Calculated properties

- CrCs$_2$Cu$_2$Te$_4$ (C2/m): r2SCAN+rVV10 V/N 29.7 A^3/atom
- HfMoO$_4$ (Cmmm): r²SCAN V/N 12.0 A^3/atom
- CuHfTe$_2$Ti$_5$ (Amm2): r²SCAN V/N 18.2 A^3/atom
- O$_4$SiTi (I4$_1$/a): MACE-MPA-0+D3(BJ) (machine-learned potential) V/N 8.9 A^3/atom
- Bi2Sb2SeTe5 (P2/m): PET-OMat-S+D3(BJ) (machine-learned potential) V/N 31.8 A^3/atom
- Mg$_2$NiS$_4$ (Cmmm): r²SCAN V/N 18.5 A^3/atom
- I$_2$Rb (I4/mmm): GGA-PBEsol V/N 47.6 A^3/atom
- AsHfRh (Pnma): GGA-PBEsol V/N 15.9 A^3/atom